Task: estimate the rev-vdW-DF2//r²SCAN+rVV10 result for the reaction H2(g) + Cl* → H* + HCl(g) (exchange with a surface group; the molecule's H atom bonds to the surface group's Cl atom, and the rest of the molecule stays on the surface) at a surface Ga atom on otherwise adsorbate-free GaN(11-20) surface (a neighbouring N bears H, 1.14 nm² cell) (remark: not checked against measurements; the saddle covers only part of the step).
Answer: ΔE‡ (from the adsorbed state) 1.10 eV, transition-state energy relative to the separated reactants 0.98 eV, reverse barrier height with respect to an intermediate 0.72 eV and effective energy barrier including the desorption step (largest climb from any state to any later state) 1.22 eV

Task: estimate the DFT (LDA) result for anatase TiO2 with 4 Ta for Ti and 1 Ti vacancy in 12 formula units (lowest arrangement found, stress-free, space group P1, the ideal anatase cell's axes a ≤ b, single domain at 0 K and fixed strain) (remark: the same calculation in r2SCAN+rVV10 missed its lab check).
Answer: dielectric constant along b between fields of ±1 MV/cm 50.2, field-induced polarization at 1 MV/cm along the b axis, for the stiffer field polarity 4.27 μC/cm2, ESD at 1 MV/cm along b (stiffer bias polarity) 2.11 J/cm³, induced polarization ΔP at E = 1 MV/cm in the more polarizable sense of b 4.44 μC/cm2 and energy storage density at 1 MV/cm along b, in the softer direction 2.21 J/cm³

Task: estimate the HSE06-D3(BJ)//r²SCAN+rVV10 result for the reaction Al(SCH3)2* + F* → AlF(SCH3)2(g) at the added Al atom (originally bonded to 5 F) on α-AlF3(01-12) with one extra AlF3 formula unit (1.92 nm² cell) (remark: not checked against measurements).
Answer: desorption energy (E_des) of the etch product 3.72 eV

Task: estimate the harmonic transition-state theory on RPBE//rev-vdW-DF2 result for the reaction Mo(C2H4)F5* → MoF5* + C2H4* on Mo(110).
Answer: log10(k_f/s⁻¹) at 200 °C 12.9, log10(k_f/s⁻¹) at 300 °C 12.9, log10(k_f/s⁻¹) at 400 °C 12.9 and log10(k_rev/s⁻¹) at 300 °C, per site at unit coverages -1.2